According to HSE06, a Ti_Sc center in orthorhombic ScCuZrSe4 (Imma) (1 in 4) (remark: doubtful: a hybrid seldom loses a moment, so this one has probably kept a false state from its start) has a calculated widest band gap in the vicinity of the Fermi level of 0.258 eV, a calculated E_LUMO − E_HOMO of 0.000 eV, a M_tot per cell of 0.000 μB and a highest spin moment of any atom of 0.000 μB.
At the HSE06 level, a (001) slab of orthorhombic CsBeF3 (P212121) (12.9 Å film) shows an electron affinity of 0.47 eV.
According to r2SCAN+D3(BJ), a two-dimensional structure of monoclinic In8Te2Se3S3 (Cm) (2 layers) has a hole eff. mass (directional harmonic avg.) of 0.328 m₀.
At the GAM level, MnFe2Co2 (P3m1) shows a near-Fermi-level density of states (DOS, window half-width ≈ 0.4 eV) of 1.355 states/eV per atom, a spin polarisation in the vicinity of the Fermi level of -41.10 % and a highest spin moment of any atom of 2.758 μB.
According to r2SCAN, rhombohedral Sr2NiCu (R3m) has a unit-cell parameter a of 4.190 Å and a cell parameter along the c axis of 23.62 Å.
According to HSE06, the (110) surface of zinc-blende InP (F-43m) (10.4 Å film) has an electron affinity of 3.87 eV. When the (110) surface of InP (F-43m) is measured, the electron affinity is 4.38 eV (single crystal, (110) face, photoelectric threshold minus gap).
At the r2SCAN level, a Cd_i[0] center in rhombohedral Cd8SSeTe6 (R3m) (48-atom cell, from the pure elements) shows a formation enthalpy of 1.76 eV.
At the r2SCAN level, tetragonal VCrPt2 (P4/mmm) (remark: doubtful) shows a near-Fermi-level density of states (DOS, window half-width ≈ 0.4 eV) of 0.774 states/eV per atom, a spin polarisation in the vicinity of the Fermi level of -21.91 % and a highest spin moment of any atom of 2.978 μB.
At the BEEF-vdW level, an Os_Ru center (site 1 of 3) in monoclinic Sc6Ru5Fe (C2/m) (1 in 10) shows a near-Fermi-level density of states (DOS, window half-width ≈ 0.4 eV) of 0.857 states/eV per atom, a spin polarisation in the vicinity of the Fermi level of -27.87 %, a M_tot per cell of 4.626 μB and a highest spin moment of any atom of 2.350 μB.
At the MS2 level, Ti3W2Rh (P4/mmm) shows a near-Fermi-level density of states (DOS, window half-width ≈ 0.4 eV) of 0.973 states/eV per atom.
According to LDA, a (001) slab of orthorhombic CaIrIn4 (Pmma) (14.9 Å film) (remark: doubtful) has a near-Fermi-level density of states (DOS, window half-width ≈ 0.2 eV) of 0.499 states/eV per atom.
According to r2SCAN, a (100) film of Mn2Hg5 (about 10 Å thick) has a magnetic moment per atom of 1.19 Bohr magnetons per atom.
According to MACE-MPA-0 (machine-learned potential), tetragonal Rb2Al3 (I4/mmm) has a G_H of 11.37 GPa, a Hill Young's modulus E_H of 27.88 GPa, a C11 of 48.62 GPa, a C12 of 6.43 GPa, a C13 of 8.01 GPa and a C33 of 20.95 GPa.
According to BLYP, an Ag_Si center in β-Y2Si2O7 (C2/m) (1 in 6) has a M_tot per cell of 1 μB and a highest spin moment of any atom of 0.251 μB.
At the optB88-vdW level, a Be_Pt center in rhombohedral PtTe (R-3m) (1 in 14) shows a near-Fermi-level density of states (DOS, window half-width ≈ 0.4 eV) of 0.471 states/eV per atom.
At the r2SCAN level, LaPd4Ga (Cmmm) shows a unit-cell parameter a of 5.608 Å, a b of 8.744 Å and a cell parameter along the c axis of 4.440 Å.